* hydroxylated monoclinic HfO2(-111), with 2.3 terminal OH and 2.3 bridging OH per nm², surface Hf atom (bonded to 7 O, and to F of the adsorbate; 1.9 Å below the adsorbate-free surface's top heavy atom) beside intact adsorbed MoF6, coverage 0.76 per nm²: r2SCAN on r2SCAN+rVV10 geometries (remark: partly dissociated, with a bond stretched by over 18%) ground-state Bader charge of Hf 2.68 e, Bader charge of Hf with the core hole (hole charge included) 2.84 e
* an extra Hf atom in amorphous Ti42C17N41, relaxed from the largest voids, mean over sites: r2SCAN (remark: a learned potential made the glass) Bader charge of Hf at the saddle point of the lowest-barrier hop 2.07 e, atoms-in-molecules (AIM) volume of Hf at the saddle of the easiest diffusion jump 13.2 Å³, magnetic moment of Hf at the saddle point of the jump with the lowest migration barrier 0.0 Bohr magnetons, dNN(Hf) at the saddle point of the lowest-barrier hop 2.05 Å
* p(2×1)-O/Mo(110) (0.5 ML, threefold hollow), Hf atom (in C11H13Hf; bonded to 11 C, and to 2 O of the surface) of reacted HfCp2Me2 (split into C11H13Hf (on O) and CH3 (on Mo)), coverage 0.89 × 10¹⁴ cm⁻²: r2SCAN on r2SCAN+rVV10 geometries (remark: other products may be lower) ground-state Bader charge of Hf 2.21 e, Bader charge of Hf with the core hole (hole charge included) 2.06 e, number of electrons gained by the adsorbate on core-hole formation from Bader analysis, which overestimates the charge transfer 0.67
* nickel monoaluminide (space group Pm-3m), hafnium on an aluminum site at an antiphase domain boundary lying on (112), 1/2[11-1] translation across the fault plane: r2SCAN Bader charge on Hf at the site closest to the fault plane 1.37 e, dNN(Hf), site closest to fault plane 2.533 Å, net atomic charge of Hf from Bader analysis, far from the fault 1.49 e, nearest-neighbor distance of Hf far from the fault 2.537 Å, relaxation volume Ω_rel in the bulk-like region distant from the fault 9.3 Å³
* amorphous SiO2 with 4.1 OH groups/nm², Hf atom (in a molecule with no bond to the surface; bonded to O and 11 C) of intact adsorbed Hf(MeCp)2Me(OMe), coverage 0.69 × 10¹⁴ cm⁻²: r2SCAN on r2SCAN+rVV10 geometries (remark: one small patch, and a learned potential made the glass; the surface is metastable, as it has a lower form) ground-state Bader charge of Hf 2.20 e, Bader charge of Hf with the core hole (hole charge included) 2.11 e, number of electrons gained by the adsorbate on core-hole formation from Bader analysis, which overestimates the charge transfer 0.06
* HfZrO4 (space group Pc), La on Hf's site, polar orthorhombic phase, Hf and Zr in alternate (001) planes, charge -1, atom: Hf with 7 O at 1.98 to 2.28 Å, 3.8 Å from the defect: r2SCAN ground-state Bader charge of Hf 2.63 e, defect-induced change in the Bader charge on hafnium -0.03 e
* (0001)-oriented α-Al2O3 with its surface hydroxylated to 15.3 bridging OH per nm², Hf atom (bonded to 4 Br, and to 3 O of the surface) of intact adsorbed HfBr4, coverage 0.73 × 10¹⁴ cm⁻²: r2SCAN on r2SCAN+rVV10 geometries ground-state Bader charge of Hf 2.43 e, Bader charge of Hf with the core hole (hole charge included) 2.36 e, number of electrons gained by the adsorbate on core-hole formation from Bader analysis, which overestimates the charge transfer 0.31
* Si0.5Ge0.5(100) with all dimers as OH–Si–Ge–H, alternating in orientation along the row, Hf atom (in Cl3Hf; bonded to 3 Cl, and to O of the surface) of the adsorbed product of the step O-H* + HfCl4 → O-HfCl3* + HCl, coverage 0.82 × 10¹⁴ cm⁻²: r2SCAN on r2SCAN+rVV10 geometries (remark: one random arrangement of the alloy; the product may have lower forms; less sure, as electrons probably drifted into a level that the hole pulls down) Bader charge of Hf with the core hole (hole charge included) 2.36 e, number of electrons gained by the adsorbate on core-hole formation from Bader analysis, which overestimates the charge transfer 0.48
* amorphous layers of HfO2 and SiO2 between TiN(001) contacts with 1.7 × 10¹⁴ cm⁻² of additional oxygen, Hf atom (bonded to 7 O at 2.04 to 2.57 Å; 2.9 Å into the amorphous HfO2 from the electrode's outer plane) in a stack: r2SCAN (remark: one small model of the interface) ground-state Bader charge of Hf 2.68 e, number of extra electrons on the core-ionised atom in bands within approximately 1 eV of the Fermi level 0.65
* orthorhombic Hf0.5Zr0.5O2 thin film between (111)-oriented TiN electrodes, with 5.6 additional oxygen atoms per square nanometer, Hf atom (bonded to 6 O at 2.04 to 2.25 Å; 2.0 Å from the defect's centre; 5.4 Å into the orthorhombic Hf0.5Zr0.5O2 from the electrode's outer plane that the polarization points away from) at an O vacancy (3.8 Å into the orthorhombic Hf0.5Zr0.5O2 from the electrode's outer plane that the polarization points away from) in a stack: r2SCAN (remark: one small model of the interface; the oxide has a head-to-head domain wall) ground-state Bader charge of Hf 2.44 e
* hafnium silicate (space group I4_1/amd), V_Hf, charge -4, atom: Hf with 8 O at 1.96 to 2.43 Å, 3.5 Å from the defect: r2SCAN ground-state Bader charge of Hf 2.71 e, defect-induced change in the Bader charge on hafnium -0.03 e
* dimerized Si(100) (2×1) with a monolayer of H, one on each dimer atom, Hf atom (in HfI3; bonded to 3 I, and to Si of the surface) of the adsorbed product of the step Si-H* + HfI4 → Si-HfI3* + HI, coverage 0.85 × 10¹⁴ cm⁻²: r2SCAN on r2SCAN+rVV10 geometries (remark: the product may have lower forms) ground-state Bader charge of Hf 1.82 e